Crystal	Case	Functional	Remark	Work function [eV]
GeSb2Se4	ultrathin sheet, 180°-twisted bilayer, Se-on-Ge stacking	rev-vdW-DF2	doubtful	5.79